Q: What does vdW-DF2 give for orthorhombic CoInNiZr₂ (No. 65)?
A: The density of states within about 0.2 eV of the Fermi energy is 0.696 states/eV per atom.

Q: What does GGA-PBEsol give for monoclinic Au₂CuNi (No. 12) (at 3 GPa)?
A: The a-axis lattice constant is 8.560 Å, the unit-cell parameter b is 2.792 Å, the unit-cell edge length c is 4.820 Å, the D_calc is 15.15 g/cm³, the average nearest-neighbor distance is 2.636 Å and the average distance from the Ni site to its 12 nearest neighbors is 2.714 Å.